Computed values

1. CsRbLi4Sb2 in Pmm2: r²SCAN+rVV10 closest Li–Li contact distance 2.79 Å, distance between the nearest lithium and antimony atoms 2.79 Å, distance between the nearest rubidium and lithium atoms 3.58 Å, distance between the nearest cesium and lithium atoms 3.59 Å